We ran r²SCAN on Ni3Sb5 (#36) and found that its ΔEf is -0.2 eV/atom.

We ran derived from the study of a defect (r²SCAN, against HSE06's band edges), and from the study of self-trapping (r²SCAN, with the carrier's self-interaction removed) on sodium metaniobate (NaNbO3) (#161) and found that its energy cost of replacing a hole with a proton is -1.65 eV.

When L12 MgAg3 (Pm-3m) is calculated with r²SCAN, the compression modulus is 88 GPa.

When ThCoC2 (#38) is calculated with r²SCAN, the compression modulus is 196 GPa.

We ran r²SCAN on Nb9Ir26Zn9 (#12) and found that its elastic shear modulus is 158 GPa and its Young modulus is 396 GPa.

When Hg3ZnS4 (#121) is calculated with a fit to the RPA's screening (on r²SCAN's bands), the inverse screening length is 1.21 Å⁻¹.

When Ta2B2C (#166) is calculated with r²SCAN, the mean atomic volume is 10 Å^3/atom.

When KGdHfO4 (#113) is calculated with r²SCAN, the mass per unit volume is 6.85 g cm⁻³, the signed distance to the hull of all other phases (positive above) is 1 meV atom⁻¹ and the cohesive energy per atom is 6.57 eV/atom.

We ran r²SCAN+rVV10 on ZnInS2 (#164) and found that its mean atomic volume is 22 Å^3/atom.

When the (110) surface of NaTiSi2O6 (C2/c) is calculated with r²SCAN, the E_surf is 0.9 J/m^2.

When BaGeSiO5 (P212121) is calculated with HSE06, the theoretical bandgap energy is 5.6 eV.

When the point defect P_S in CdZnBe3S5 (#1) is calculated with the study of a defect (r²SCAN+rVV10, against HSE06's band edges, with one trapped carrier's self-interaction removed), the E_form (mid-gap Fermi level, growth conditions favoring the defect) is 0.87 eV.

When Th2(CN2)N2 (#164) is calculated with HSE06, the theoretical smallest direct gap is 3.11 eV, the mass per unit volume is 7.76 g cm⁻³ and the signed distance to the hull of all other phases (positive above) is -175 meV atom⁻¹.

When Pt2B(0001) (#194) (slab: large) is calculated with r²SCAN, the r2SCAN-calculated hydrogen adsorption energy ΔE_H is -0.58 eV, the DFT-r2SCAN CH3 adsorption energy is 0.22 eV and the r²SCAN adsorption energy difference ΔE_H − ΔE_CH3 is -0.79 eV.

When the (111) surface plane of hafnium dinitride (HfN2) (#140) is calculated with r²SCAN, the E_surf is 1.7 J/m^2.

We ran r²SCAN+rVV10 on RbAlTe2 (#15) and found that its ΔEf is -1.0 eV/atom.